Crystal	Symmetry	Case	measured	Method	Result
Li-Mg-Ir compound Li2MgIr	P-43m	-	-	r²SCAN, from the optical spectrum	intraband plasma energy ħω_p 5.25 eV
lithium tetrachlorozincate (Li2ZnCl4)	I-42m	-	-	r2SCAN	mass density 2.25 g/cc; E_hull (compound itself excluded from the hull) 0 meV per atom; atomization energy per atom 3.18 eV per atom
hafnium iridium hydride (Hf2IrH2)	I4/mmm	-	-	r2SCAN	cell volume per atom 12 Å^3/atom
lutetium silver sulfide (LuAgS2)	I41md	-	-	r²SCAN+rVV10	theoretical minimum direct band gap 2.66 eV
Ni2SbTe2	P63/mmc	-	-	r2SCAN	planar-surface αs 44 %; negative of the ratio of the real to the imaginary part of the permittivity at 350 nm 0.30; R at 350 nm 49 %; visible light transmittance of a film 10 nm thick 22 %; difference in reflectivity between polarization directions at a wavelength of 350 nm 3 points; Ep,mid/Ep,max of the three principal plasma energies 1
rhodium germanide (Rh3Ge)	Pm-3m	-	-	r2SCAN	formation energy per atom -0.2 eV per atom
CaRh2P2	I4/mmm	compare: structure	-	PBE	PBE band gap 0.00 eV
potassium oxalate (K2C2O4)	Cmmm	-	-	HSE06	theoretical minimum direct band gap 4.71 eV
KPb2Cl5	P21/c	-	band gap = 4.79 eV (monoclinic)	HSE06	theoretical minimum direct band gap 4.73 eV
Zr-Ti compound Zr5Ti	P-62m	-	-	r2SCAN	total magnetic moment per atom 0.0 Bohr magnetons per atom
O1-NiO2	P-3m1	-	-	r²SCAN+U+rVV10	mass density 5.21 g/cc; E_hull (compound itself excluded from the hull) 151 meV per atom
Ir-Pb compound Ir3Pb7	Im-3m	-	-	r2SCAN	formation energy per atom 0.1 eV per atom
K2SbTe3	P4/nmm	-	-	r²SCAN+rVV10	width of the transparency window above the lowest plasmon 0.10 eV; width of the energy window where the principal components of Re ε differ in sign 3.90 eV; chroma 0.00; L* colour parameter 86; a* (redness/greenness) 0.00; b* component in CIE L*a*b* color space 0.00
lead bismuth telluride (PbBiTe)	P-3m1	-	-	r²SCAN+rVV10	mass density 8.30 g/cc; atomization energy per atom 2.92 eV per atom; DOS at the Fermi level 0.033 per eV per atom
thorium indium nitride (Th3InN)	Pm-3m	-	-	r2SCAN	formation energy per atom -0.8 eV per atom
GaPH2Cl2	Imm2	-	-	r²SCAN+D4	total magnetic moment per atom 0.0 Bohr magnetons per atom
tetrarooseveltite (bismuth arsenate)	-	-	-	PBEsol	Fröhlich coupling constant for electrons 2.00; Fröhlich polaron binding energy for electrons 101.2 meV; hole Fröhlich coupling constant α 2.66; binding energy of the large hole polaron 136.6 meV; electronic dielectric constant used for the polaron calculation 5.55; static relative permittivity εs entering the polaron model 29.7
barium copper arsenide (BaCu2As2)	P-3m1	-	-	r2SCAN	formation energy per atom -0.5 eV per atom
Pd2PtSe2Br2	Immm	-	-	r²SCAN+rVV10	formation energy per atom -0.4 eV per atom
TiSnO3Te	R-3	-	-	r2SCAN	mass density 4.37 g/cc; atomization energy per atom 5.10 eV per atom; DOS at the Fermi level 0.316 per eV per atom
indium gallium hafnium sulfide (InGaHfS5)	P-3m1	-	-	r²SCAN+rVV10	mass density 4.86 g/cc; E_hull (compound itself excluded from the hull) 28 meV per atom; atomization energy per atom 4.62 eV per atom
thorium iridium germanide (ThIr2Ge2)	P4/nmm	-	-	PBEsol with the coupling to phonons	Sommerfeld coefficient 12.38 mJ/(mol K²)
lanthanum oxyiodide (LaOI)	P4/nmm	-	-	rev-vdW-DF2	total magnetic moment per atom 0.0 Bohr magnetons per atom
FeSeS	P213	-	-	r2SCAN	high-frequency dielectric constant 16.52; frequency of the lowest-lying optical mode 173 cm^-1; highest Γ-point phonon frequency including LO–TO splitting 407 cm^-1; highest principal index of refraction 4.06; mean Born dynamical charge on Fe -3.71 e
Ti-Re-Ga compound Ti4ReGa3	I4/mcm	-	-	PBE	mass density 7.65 g/cc; E_hull (compound itself excluded from the hull) 32 meV per atom; atomization energy per atom 5.02 eV per atom; DOS at the Fermi level 0.79 per eV per atom
lithium thallium selenide (LiTlSe)	P4/nmm	-	-	r2SCAN	static dielectric constant κ 46
Li-Ca-Al compound LiCa3Al8	P-4m2	-	-	r2SCAN	total magnetic moment per atom 0.0 Bohr magnetons per atom
LiCdBi	F-43m	-	-	PET-OMAD, quasi-harmonic to first order (on a structure that the potential relaxed and DFT didn't)	αL (directional avg., 300 K, ML potential) 18.6 ppm/°C; average Grüneisen parameter at 300 K from a machine-learning potential 1.30; linear thermal expansion coefficient along the a axis at 300 K from a machine-learning potential 18.6 ppm/°C; linear thermal expansion coefficient along the b axis at 300 K from a machine-learned potential 18.6 ppm/°C; thermal expansion coefficient along the c axis at 300 K from a machine-learned potential 18.6 ppm/°C
ordered Si3I0.5Br0.5	P2/m	-	-	r²SCAN+D4	formation energy per atom -0.2 eV per atom
Hg3Br2	C2/m	-	-	r²SCAN+D4	electron effective mass for density of states calculations 0.44 m_e; minimum energy separation to the next conduction band for states near the CBM 1.86 eV; electron effective mass in the lightest direction 0.11 m_e; electron effective mass in the heaviest direction 0.63 m_e; energy separation to the next conduction band at the CBM 2.23 eV; m*_DOS,h 1.14 m_e
cerium cobalt boride (CeCo2B6)	Immm	-	-	PBE	mass density 6.62 g/cc; E_hull (compound itself excluded from the hull) 31 meV per atom; atomization energy per atom 6.27 eV per atom; DOS at the Fermi level 0.75 per eV per atom
sodium tellurate (Na2TeO4)	Cmmm	-	-	r2SCAN	static dielectric constant κ 7